Formula  Symmetry  System  Functional  Remark  Result
CdSb-type ZnAs  -  (101) surface plane  r²SCAN+rVV10  -  surface formation energy 0.8 J/m2
Pb2ThZrO6  P4bm  -  HSE06  -  calculated band-gap energy 3.5 eV
MgW2O7  P21/m  -  r²SCANh  without LO-TO splitting  top zone-centre optical mode 1072 cm-1
Cd2Tl2O3  P2_1/c  -  HSE06  -  calculated minimum vertical gap between the valence and conduction bands 1.19 eV; ρ_calc 8.53 g/cm^3; energy relative to competing phases 183 meV/atom
NbNF2  Pmc2_1  -  r²SCAN  -  E_f -2.4 eV/atom
Hf5Ge3C  P6_3/mcm  (11-22) surface plane  r²SCAN  -  work function Φ 3.8 eV
Cu3GeO4  C2/m  temperature: 300  Boltzmann equation in r²SCAN  without scattering by spins  r2SCAN BTE lattice thermal conductivity at 300 K, averaged over x, y and z 25.54 W/m-K; minimum over directions of the r2SCAN lattice thermal conductivity (LTC) at 300 K 12.49 W/m-K; r2SCAN anisotropy ratio (max/min) of the lattice thermal conductivity κL at 300 K 2.8
WTi2Zr2Ba5N10  P4  wavelength: 1550, thickness: 10  r²SCAN+rVV10  -  minimum plasma frequency over polarization directions 1.91 eV; second-largest principal plasma energy ħω_p as a fraction of the largest 0.98; reflectance (1550 nm) 49 %; −ε1/ε2 at 1550 nm 1.03; CIE L* 51; redness (a*) -3
GaBeAsTe  Pmn2_1  -  a fit to the RPA's screening (on r²SCAN's bands)  -  screening parameter 1.20 Å⁻¹
Ga3Ba3N5  P-1  (100) surface plane  r²SCAN  -  surface formation energy 0.6 J/m2
VLaO4  P2_1/c  temperature: 300  r²SCAN+U  -  lattice thermal conductivity along the most conductive direction at 300 K (BTE, r2SCAN+U) 2.55 W/m-K; average κL at 300 K without isotope scattering (r2SCAN+U, phonon BTE) 2.21 W/m-K; relative weight of four-phonon processes in the scattering of heat-conducting phonons at 300 K (r2SCAN+U Boltzmann transport) 8.3 %; MFP above which phonons contribute half of κL at 300 K from the Boltzmann transport equation with r²SCAN+U 10.8 nm; lattice thermal conductivity along the a axis at 300 K from the Boltzmann transport equation with r2SCAN+U 1.94 W/m-K; lattice thermal conductivity along the b axis at 300 K (BTE, r2SCAN+U) 2.13 W/m-K
Zn2SeS  P-4m2  -  DD-RSH-CAM with spin-orbit coupling  -  calculated minimum direct energy gap less the fundamental gap with the dielectric-dependent range-separated hybrid DD-RSH-CAM 0.00 eV